Calculated properties

RbCuScSe3 in Cmcm, orthorhombic was studied in r2SCAN+rVV10, where its formation energy from the elements equals -1.30 eV atom⁻¹.
Within r2SCAN, Dy2CuGe6 in Amm2 is found to have an absorption cross section per unit volume of a small sphere in water from 400 to 700 nm of 13 μm²/μm³ and an absorption cross section per unit volume of a small sphere in water from 700 to 1350 nm of 3.5 μm²/μm³.